| compound | system | method | remark | result |
|---|---|---|---|---|
| amorphous In-Ga-Zn oxide (In:Ga:Zn = 2:1:2) | In atom (bonded to 6 O; to 5 O without the defect; 3.41 Å from the defect) at interstitial H (charge +1; as a hydroxyl; nearest metals Ga at 2.3 Å, Ga at 2.5 Å, Zn at 2.7 Å, Ga at 3.3 Å and In at 3.3 Å) | r2SCAN meta-GGA | not checked against measurements; a learned potential made the glass; includes a lasting rearrangement of the glass; without the cell's charged background, about 0.2 eV higher per unit of positive charge; with the core hole its sign may differ | initial-state In 1s binding-energy shift (relative to its element's mean in the defect-free film) 0.26 eV; initial-state In 1s binding-energy shift (relative to the same atom without the defect) -0.04 eV |
| bcc-Mo asymmetric 52.2° Σ75 (3 -4 0)/(2 -11 10) grain boundary with H impurities | most stable arrangement found, 1.34 solute atoms per nm² | PBEsol + Landauer transport | the same calculation in r2SCAN missed its lab check on pure metals' clean boundaries | specific resistance added to the clean boundary's 0.012 fΩ m²; specific resistance 0.918 fΩ m²; mean electron reflection probability (incident from the (3 -4 0) grain) 53.1 %; mean electron reflection probability (incident from the (2 -11 10) grain) 52.4 %; Landauer conductance per area 0.5745 ×10¹⁵ S/m² |
| aluminum antimonide | substitutional boron impurity at the antimony site, charge state -2 | r2SCAN meta-GGA | - | on-site force constant of B (in any direction) 12.3 eV/Å² |
| the reaction Al(N(CH3)2)2(acac)* → Al(N(CH3)2)(acac)* + N(CH3)2* on Al/Ir-terminated IrAl(110) | acac: acetylacetonate | harmonic transition-state theory on r2SCAN+rVV10//rev-vdW-DF2 | the same calculation in rev-vdW-DF2 missed its lab check on barriers | log10 of the forward rate constant in s⁻¹ (200 °C) 5.0; log10 of the forward rate constant in s⁻¹ (300 °C) 6.5; log10 of the forward rate constant in s⁻¹ (400 °C) 7.6; log10 of the backward rate constant in s⁻¹ (300 °C, per site at unit coverages) 2.2; log10 of the reaction probability per collision from the gas (300 °C) 0.0 |
| the gas-phase dissociative ionization e⁻ + Sn(OH)(OiPr) → Sn(OH)⁺ + OiPr + 2 e⁻ | - | PBE0-D3(BJ)//ωB97X-D3(BJ) | not checked against measurements | thermochemical threshold energy at 0 K 10.19 eV |
| Sn(NMe2)4 adsorbed on amorphous SiO2 with 4.1 OH per nm² | coverage 0.69 per nm², reacted: SnC8H25N4 (with H from the surface, on O) | HSE06-D3//r2SCAN+rVV10 | the same calculation in r2SCAN+rVV10 missed its lab check; one small patch, and a learned potential made the glass; the surface is metastable, as it has a lower form; other products may be lower | reactive adsorption energy from the gas (negative if exothermic) -2.04 eV |
| gas-phase reaction Ti(NH2)2(NMe2)2 → Ti(NH2)(NMe2)2 + NH2 | - | ωB97M-V//PBE0-D3(BJ) | not checked against measurements | bond dissociation enthalpy at 298 K 358.6 kJ/mol; Gibbs energy of reaction at 298 K and 1 bar 309 kJ/mol; Gibbs energy of reaction at 500 K and 1 bar 277 kJ/mol; Gibbs energy of reaction at 700 K and 1 bar 245 kJ/mol |
| amorphous Al2O3 on amorphous InGaZn4O7 | model's 3 O atoms bonded to two Zn and one Ga in the amorphous InGaZn4O7 in a stack | PBEsol on HSE06 geometries | atoms' shifts narrowly missed their lab check; one small model of the interface | mean initial-state O 1s binding-energy shift (relative to the mean line inside the amorphous InGaZn4O7) -0.38 eV; lowest initial-state O 1s binding-energy shift (relative to the mean line inside the amorphous InGaZn4O7) -0.61 eV; highest initial-state O 1s binding-energy shift (relative to the mean line inside the amorphous InGaZn4O7) -0.27 eV |
| aluminum nitride | substitutional scandium impurity at the aluminum site, neutral defects, 1 × 10²⁰ cm⁻³, directionally averaged | HSE06 (partly with r2SCAN force constants) + T-matrix and Boltzmann transport | the same calculation in r2SCAN missed its lab check | lattice thermal conductivity at 300 K (with only the defect's mass change) 269 W/(m K); lattice thermal conductivity at 300 K (with only the defect's force-constant change) 238 W/(m K) |
| H2O2 + SiH(SiH3)3 reaction yielding SiH(OOH)(SiH3)2 + SiH4 in water | 1 M undissociated species in pure water, implicit solvent only | ωB97M-V/C-PCM//B3LYP-D4 | checked against only a few measurements | Gibbs energy of reaction at 25 °C -50.5 kJ/mol |
| an O vacancy in amorphous InGaZnO4 of low density (5.53 g/cm³) | 168-atom sample no. 5 | HSE06 + transition-state theory with r2SCAN prefactors | a learned potential made the glass; not checked against measurements; corrected for the glass's own relaxation | log10 of the defect's diffusivity in cm²/s (charge +2, at 100 °C) -20.9; log10 of the defect's diffusivity in cm²/s (charge +2, at 200 °C) -16.9; log10 of the defect's diffusivity in cm²/s (charge +2, at 300 °C) -14.2; log10 of the defect's diffusivity in cm²/s (charge +2, at 400 °C) -12.4 |
| production of NH2⁻ plus TaO by dissociative attachment of a free electron to vapor-phase TaO(NH2) | - | CCSD(T)//ωB97X-D3(BJ) | not checked against measurements | thermochemical threshold energy at 0 K 3.32 eV |